DFT results

Q: What does LDA give for triclinic CsTlCu2Br3Cl in P1?
A: The calculated bandgap energy is 2.4 eV.

Q: What does HISS give for tetragonal Pd2PtSn in P4/mmm (-1.5% biaxial strain in the (001) plane)?
A: The calculated bandgap energy is 0.0 eV.

Q: What does r²SCAN give for monoclinic SrCa4CdSe6 in C2/m (-1.2% biaxial strain in the (010) plane)?
A: The calculated bandgap energy is 2.5 eV.

Q: What does optB88-vdW give for trigonal V2Fe in P-3m1?
A: The calculated bandgap energy is 0.0 eV.

Task: estimate the rSCAN result for V6RhGa in Pm-3.
Answer: calculated bandgap energy 0.0 eV

Q: What does HSE06 give for rhombohedral Zr3TaC2N2 in R-3m (+1.5% biaxial strain in the (0001) plane)?
A: The calculated bandgap energy is 0.0 eV.

Task: estimate the HSE06 result for monoclinic HfPbGe2O8 in C2/m (on the lattice of HfSnGe2O8).
Answer: calculated bandgap energy 3.1 eV

Q: What does r²SCAN give for tetragonal CsRb3Pd2H8 in P-4?
A: The calculated bandgap energy is 3.3 eV.

Task: estimate the HSE06 result for LaTaSbO in P4/nmm.
Answer: calculated bandgap energy 0.0 eV

Q: What does HSE06 give for rhombohedral NaSc2BiO6 in R3 (at 8 GPa)?
A: The calculated bandgap energy is 3.7 eV.

Q: What does HSE06 give for Ge4SSeTe2 in R3m?
A: The calculated bandgap energy is 0.7 eV.

Task: estimate the PBEsol+DMFT result for trigonal TiSiC2 in P3m1 (-3% uniaxial strain along [0001]).
Answer: calculated bandgap energy 1.3 eV